{"compound": "NbSiO4", "space_group": "Pnma", "method": "r2SCAN meta-GGA", "theoretical density [g cm⁻³]": 4.43, "energy above the convex hull of competing phases [meV per atom]": 82, "E_coh per atom [eV per atom]": 6.57}